Compound & Space group & System & Functional & Result \\
\hline
SbSiTe3 & R-3 & temperature: 600, bands: hse06, carriers: electrons, doping: 19 & strained cells' levels (r2SCAN, without spin-orbit coupling) & deformation potential constant E_1 for electrons 4.6 eV \\
AgAu2NbTe4 & P-42m, #111 & - & r2SCAN+rVV10 & enthalpy of formation -0.2 eV/atom \\